First-principles data

Ga2PAs [F-43m] was studied in r²SCAN (remark: doubtful: it includes the strain energy of another functional's geometry), where its energy per atom referenced to the P-4m2 atomic arrangement equals 1.407 meV/atom.

PbScO3 [Pm-3m] was studied in MACE-MPA-0 (machine-learned potential), where its G_Hill equals 43.94 GPa, its Hill-averaged Young's modulus equals 117.9 GPa, its largest normal-mode wavenumber at the simulation cell's Brillouin-zone center equals 716.1 cm-1, its νH equals 0.342, its polycrystalline P-wave velocity equals 5.094 km s⁻¹ and its polycrystalline shear wave velocity equals 2.498 km s⁻¹.